Formula & Symmetry & Case & Theory & Remark & Result \\
\hline
Ni4Cu3 & #146 & fixed Pt4Cu3 cell & SevenNet-0 (machine-learned potential) & - & lowest optical phonon at the zone centre (negative if imaginary) 56.16 cm⁻¹ \\
B11 TiAg & - & - & DFT-PBEsol & without LO-TO splitting & highest zone-center phonon 301 cm⁻¹ \\
Li3N & #221 & uniaxial [001] strain of +1.5% & PET-MAD-S 1.6+D3(BJ) (machine-learned potential) & - & mean lattice thermal conductivity at 300 K 24.04 W/(m K); lattice thermal conductivity across the c axis at 300 K 24.16 W/(m K); lattice thermal conductivity along the c axis at 300 K 23.80 W/(m K); mean lattice thermal conductivity at 300 K with a single isotope of each element 25.54 W/(m K) \\
CsIrTe2 & R-3m & +2.25% uniaxial strain along [0001] & DFT (LDA) & - & calculated smallest direct gap 0.875 eV \\
Mo2CP & #194 & - & MACE-MPA-0 (machine-learned potential) & without LO-TO splitting & highest zone-center phonon 441 cm⁻¹ \\
ordered In0.25Al0.5Ga0.25P0.5Sb0.5 & #6 & - & DFT-r2SCAN & without LO-TO splitting & highest zone-center phonon 432 cm⁻¹ \\
CsNdS2 & #194 & P = 2 GPa & LDA+U & - & volume 28 Å³ per atom \\
Ga5Si & P-62m & - & DFT-PBEsol & - & formation energy 0.1 eV per atom \\